{"formula": "Mn-Fe-Co-Pd compound MnFeCoPd", "sg": "No. 99", "case": "neutral vacant cobalt site, supercell size: 32 atoms", "xc": "SOGGA", "DOS near EF (about ±0.4 eV) [states/eV per atom]": 1.228, "spin polarization P close to the Fermi level [%]": 11.04, "net spin magnetisation per cell [μB]": 54.71, "maximum local spin moment [μB]": 2.938}
{"formula": "NbSn2Se3S3", "sg": "No. 8", "xc": "rVV10", "DOS near EF (about ±0.4 eV) [states/eV per atom]": 0.294, "NbSn2S6–NbSn2Se6 mixing energy (C2/m endmembers as reference) [meV/atom]": -12.79}
{"formula": "LaRuAsO", "sg": "P4/nmm", "case": "(100) surface, 8.2 Å film", "xc": "r²SCAN", "workfunction [eV]": 3.62}
{"formula": "Pd-Cu compound Pd5Cu4", "sg": "No. 139", "case": "(101) slab, d_slab = 10.1 Å", "xc": "r²SCAN+SOC", "remark": "doubtful: it includes the strain energy of another functional's geometry", "surface energy γ [J/m²]": 1.76}